Simulation summary

| Compound | Symmetry | Case | Method | Result |
|---|---|---|---|---|
| quartz-type germanium(IV) oxide | - | neutral Ge-site vacancy (V(Ge)), 27-atom supercell | DFT-PBEsol | average outward relaxation of the first-neighbor shell around the defect -0.207 Å; largest displacement magnitude among host-lattice atoms 0.625 Å |
| CuInSSe | No. 160 | (11-20) surface, thickness t = 8.0 Å | DFT-PBE | electron affinity 4.43 eV |